Calculated properties

crystal & case & theory & effective coordination number of W & mean W bond length [Å] & effective coordination number of O & mean O bond length [Å] \\
\hline
strontium and tungsten co-doped Hf0.5Zr0.5O2, antipolar orthorhombic phase (Pbca), at 3.12% and 3.12% of cation sites, respectively & fully relaxed, single Hf15Zr15SrWO64 SQS & r²SCAN+rVV10 & 6.5 & 1.981 & 3.3 & 2.132 \\